{"formula": "AlN", "sg": "F-43m", "observed": "band gap = 5.34 eV (zincblende)", "xc": "HSE06@PBE", "theoretical energy band gap [eV]": 4.61}
{"formula": "TiNb", "sg": "Cmmm", "case": "(100) surface, 6.5 Å film", "xc": "PBE", "theoretical energy band gap [eV]": 0.00}